{"compound": "In2GaSb3", "space_group": "P3m1", "system": "neutral In vacancy (site 3 of 4), 36-atom cell, from the pure elements", "method": "PBEsol", "remark": "doubtful", "E_form [eV]": 1.92}
{"compound": "tetragonal CaAg2AlS4", "space_group": "I-42m, #121", "system": "neutral silver vacancy (VAg), 32-site supercell, all Δμ = 0 relative to the elemental phases", "method": "LDA", "remark": "doubtful: it includes the strain energy of another functional's geometry", "E_form [eV]": 0.71}
{"compound": "monoclinic In5GaP3As3", "space_group": "Cm, #8", "system": "neutral indium vacancy (VIn) (site 3 of 5), 36-site supercell, all Δμ = 0 relative to the elemental phases", "method": "r²SCAN", "E_form [eV]": 4.35}
{"compound": "MgZn7S4Se4", "space_group": "P1", "system": "neutral Se interstitial, 32-atom cell, from the pure elements", "method": "SevenNet-l3i5+D3(BJ) (machine-learned potential)", "E_form [eV]": 1.60}
{"compound": "Ru3NiAl4", "space_group": "I4/mmm", "system": "neutral Ru-on-Ni antisite, 32-atom cell, from the pure elements", "method": "PBEsol", "E_form [eV]": 0.36}
{"compound": "orthorhombic Mg2Rh3In", "space_group": "Cmmm, #65", "system": "neutral antisite magnesium on the rhodium sublattice (MgRh) (next to 4 In and 4 Mg), 54-site supercell, all Δμ = 0 relative to the elemental phases", "method": "HSE06", "remark": "doubtful: it includes the strain energy of another functional's geometry", "E_form [eV]": 0.57}
{"compound": "monoclinic Sr3Cu2Sn7", "space_group": "P2/m, #10", "system": "neutral copper vacancy (VCu), 24-site supercell, all Δμ = 0 relative to the elemental phases", "method": "PET-MAD-S 1.6 (machine-learned potential)", "E_form [eV]": 0.30}
{"compound": "Cd3Hg3S4Se2", "space_group": "P3m1", "system": "neutral S vacancy (site 1 of 4), 36-atom cell, from the pure elements", "method": "PBEsol", "E_form [eV]": 1.54}
{"compound": "tetragonal Nb3In", "space_group": "P4/mmm, #123", "system": "neutral indium vacancy (VIn), Nb-rich limit, 32-atom supercell", "method": "HSE06", "remark": "doubtful: it includes the strain energy of another functional's geometry", "E_form [eV]": 2.68}
{"compound": "orthorhombic La3Ga3Ge", "space_group": "Imm2, #44", "system": "neutral antisite gallium on the germanium sublattice (GaGe), 35-site supercell, all Δμ = 0 relative to the elemental phases", "method": "HSE06", "remark": "doubtful: it includes the strain energy of another functional's geometry", "E_form [eV]": 0.36}
{"compound": "NiAgCu2Al6", "space_group": "Cm", "system": "neutral Al vacancy (site 5 of 6), 30-atom cell, from the pure elements", "method": "vdW-DF2", "remark": "doubtful: it includes the strain energy of another functional's geometry", "E_form [eV]": -0.17}
{"compound": "orthorhombic VCrB2", "space_group": "Amm2, #38", "system": "neutral boron vacancy (Vac_B) (site 2 of 2), 28-site supercell, all Δμ = 0 relative to the elemental phases", "method": "r²SCAN", "E_form [eV]": 2.16}
{"compound": "monoclinic Cd3Ga2HfO8", "space_group": "Cm, #8", "system": "neutral antisite hafnium on the cadmium sublattice (HfCd) (site 3 of 3), 28-site supercell, all Δμ = 0 relative to the elemental phases", "method": "r2SCAN+D3(BJ)-ATM", "E_form [eV]": -4.05}
{"compound": "CuMnZrS4", "space_group": "Imma", "system": "neutral Zr vacancy, 28-atom cell, from the pure elements", "method": "MACE-MPA-0 (machine-learned potential)", "E_form [eV]": 5.92}
{"compound": "In7NP6", "space_group": "Imm2", "system": "neutral In vacancy (site 3 of 4), 28-atom cell, from the pure elements", "method": "PET-OMat-S (machine-learned potential)", "E_form [eV]": 4.32}
{"compound": "trigonal La2YLu3O9", "space_group": "P3m1, #156", "system": "neutral antisite lutetium on the lanthanum sublattice (LuLa) (site 2 of 2), 60-site supercell, all Δμ = 0 relative to the elemental phases", "method": "r²SCAN", "remark": "doubtful: a reported test of magnetic order or of stability may not show what is said of it", "E_form [eV]": -0.89}
{"compound": "orthorhombic Ca5InSi2", "space_group": "Fmmm, #69", "system": "neutral indium vacancy (VIn), 32-site supercell, all Δμ = 0 relative to the elemental phases", "method": "HSE06", "remark": "doubtful: it includes the strain energy of another functional's geometry", "E_form [eV]": 1.25}
{"compound": "tetragonal NbAlC", "space_group": "P4/nmm, #129", "system": "neutral niobium vacancy (VNb), 48-site supercell, all Δμ = 0 relative to the elemental phases", "method": "WC", "remark": "doubtful: it includes the strain energy of another functional's geometry", "E_form [eV]": 3.67}
{"compound": "monoclinic Hf2RuSi2", "space_group": "C2/m, #12", "system": "neutral hafnium vacancy (VHf) (16-fold site), 30-site supercell, all Δμ = 0 relative to the elemental phases", "method": "SOGGA", "remark": "doubtful: it includes the strain energy of another functional's geometry", "E_form [eV]": 4.37}
{"compound": "monoclinic ordered W0.75Mo0.25", "space_group": "C2/m, #12", "system": "neutral tungsten vacancy (VW) (site 2 of 3), Mo-rich limit, 32-atom supercell", "method": "PBEsol", "remark": "doubtful", "E_form [eV]": 3.32}
{"compound": "orthorhombic Al6As5Sb", "space_group": "Pmm2, #25", "system": "neutral aluminum vacancy (VAl) (site 3 of 4), 72-site supercell, all Δμ = 0 relative to the elemental phases", "method": "PBEsol", "remark": "doubtful", "E_form [eV]": 3.78}
{"compound": "tetragonal TiNi9Si2", "space_group": "P4/mmm, #123", "system": "neutral titanium vacancy (VTi), 48-site supercell, all Δμ = 0 relative to the elemental phases", "method": "PBEsol", "E_form [eV]": 4.05}
{"compound": "cubic Zr4Ni7Ge6", "space_group": "Im-3m, #229", "system": "neutral zirconium vacancy (VZr), 34-site supercell, all Δμ = 0 relative to the elemental phases", "method": "PBEsol", "E_form [eV]": 2.96}
{"compound": "orthorhombic ordered CdSe0.75Te0.25", "space_group": "Amm2, #38", "system": "neutral selenium self-interstitial (Se_i), 32-site supercell, all Δμ = 0 relative to the elemental phases", "method": "MS0", "remark": "doubtful: it includes the strain energy of another functional's geometry", "E_form [eV]": 1.23}
{"compound": "SrZn2InGa", "space_group": "I4mm", "system": "neutral Zn-on-Sr antisite, 25-atom cell, from the pure elements", "method": "SOGGA", "remark": "doubtful: it includes the strain energy of another functional's geometry", "E_form [eV]": 3.04}
{"compound": "trigonal MoAs", "space_group": "P3m1, #156", "system": "neutral arsenic self-interstitial (As_i), As-rich limit, 36-atom supercell", "method": "optPBE-vdW", "E_form [eV]": 5.19}
{"compound": "trigonal BaMg2FeH8", "space_group": "P-3m1, #164", "system": "neutral interstitial oxygen atom (O_i), 36-site supercell, all Δμ = 0 relative to the elemental phases", "method": "r²SCAN", "E_form [eV]": -3.62}
{"compound": "monoclinic PtGeS2Se", "space_group": "C2/m, #12", "system": "neutral sulfur vacancy (VS) (2-fold site), 30-site supercell, all Δμ = 0 relative to the elemental phases", "method": "PET-OMat-S (machine-learned potential)", "remark": "doubtful: it includes the strain energy of another functional's geometry", "E_form [eV]": 1.51}
{"compound": "rhombohedral Sc5N4", "space_group": "R-3m, #166", "system": "neutral nitrogen vacancy (VN) (site 1 of 2), N-rich limit, 36-atom supercell", "method": "LDA", "remark": "doubtful: it includes the strain energy of another functional's geometry", "E_form [eV]": 5.27}
{"compound": "cubic Ti3Cu", "space_group": "Pm-3n, #223", "system": "neutral antisite titanium on the copper sublattice (TiCu), Ti-rich limit, 32-atom supercell", "method": "PBEsol", "E_form [eV]": 0.86}
{"compound": "tetragonal Al2CO", "space_group": "I-42d, #122", "system": "neutral interstitial hydrogen atom (H_i), 32-site supercell, all Δμ = 0 relative to the elemental phases", "method": "HSE06", "remark": "doubtful: it includes the strain energy of another functional's geometry", "E_form [eV]": 2.15}
{"compound": "tetragonal Li2CaHfF8", "space_group": "I-4, #82", "system": "neutral fluorine vacancy (VF) (next to 1 Li), 24-site supercell, all Δμ = 0 relative to the elemental phases", "method": "r2SCAN+rVV10", "E_form [eV]": 6.93}